With PET-MAD-S 1.6+D3(BJ) (machine-learned potential), we obtain for KCsLiVTe4 in I-4, no. 82 a ΔE_f of -0.84 eV/atom.
Calculations on CaMgGe in F-43m, no. 216 with BLYP+D3 yield a ΔE_f of -0.68 eV/atom.
With DFT-LDA, we obtain for VRuRhPt in Pmmm, no. 47 (remark: doubtful: it includes the strain energy of another functional's geometry) a ΔE_f of -0.37 eV/atom.
With r2SCAN+SOC, we obtain for SrIn2P2 in R-3m, no. 166 a ΔE_f of -0.79 eV/atom.
Calculations on ordered Ga0.4Al0.6As0.6Sb0.4 in Imm2, no. 44 with DFT-LDA (remark: doubtful: it includes the strain energy of another functional's geometry) yield a ΔE_f of -0.29 eV/atom.
Calculations on In2Sc3P2N3 in C2/m, no. 12 with r2SCAN meta-GGA yield a ΔE_f of -0.92 eV/atom.
Calculations on Zn4SSeTe2 in P3m1 with r2SCAN meta-GGA yield a ΔE_f of -0.68 eV/atom.
Calculations on Ta2NbMo3 in R-3m, no. 166 with HSE06 hybrid DFT (remark: doubtful: it includes the strain energy of another functional's geometry) yield a ΔE_f of -0.01 eV/atom.
Calculations on LaAl4AgS8 in R3m, no. 160 with PET-OMat-S (machine-learned potential) yield a ΔE_f of -1.15 eV/atom.
With DFT (PBEsol), we obtain for sodium nitrite (NaNO2) in Amm2, no. 38 a ΔE_f of -0.88 eV/atom. Experiment gives NaNO2 (Imm2) a formation enthalpy of -358.7 kJ/mol (298 K).
With rev-vdW-DF2, we obtain for Ge3SbGaTe6 in R3m, no. 160 (remark: doubtful: it includes the strain energy of another functional's geometry) a ΔE_f of -0.13 eV/atom.
With DFT (PBEsol), we obtain for B3N2P in C222, no. 21 a ΔE_f of -0.58 eV/atom.
With r2SCAN meta-GGA, we obtain for ordered In0.75Ga0.25Sb in Pmm2, no. 25 a ΔE_f of -0.23 eV/atom.
Calculations on SrAl2TiO6 in R-3, no. 148 with WC (remark: doubtful: it includes the strain energy of another functional's geometry) yield a ΔE_f of -3.07 eV/atom.
With LAK, we obtain for ordered CdSe0.4Te0.6 in R3m, no. 160 (remark: doubtful: it includes the strain energy of another functional's geometry) a ΔE_f of -0.68 eV/atom.
With PET-OMat-S (machine-learned potential), we obtain for MgZnCuInS4 in I-4, no. 82 a ΔE_f of -0.80 eV/atom.